When InGa<sub>2</sub>Sn [Cmcm, no. 63] is calculated with r²SCAN, the calculated SOC-corrected band gap is 0.00 eV. We ran r²SCAN on MgTa<sub>4</sub>Ru<sub>5</sub> [P4/mmm, no. 123] and found that its calculated SOC-corrected band gap is 0.00 eV. We ran r²SCAN on Ba<sub>6</sub>Sr<sub>2</sub>RhPt [Fm-3m, no. 225] and found that its calculated SOC-corrected band gap is 0.00 eV. When Mg<sub>15</sub>Hf [P-6m2, no. 187] is calculated with r²SCAN, the calculated SOC-corrected band gap is 0.00 eV.